DFT results

At the r2SCAN meta-GGA level, hexagonal zinc scandium nitride (Zn$_3$Sc$_2$N$_4$) (P6$_3$/mmc, No. 194) shows a computed least direct gap of 1.24 eV.

At the r²SCAN+U level, rhombohedral thallium iron oxide (TlFeO2) (R-3c) shows a computed least direct gap of 3.03 eV.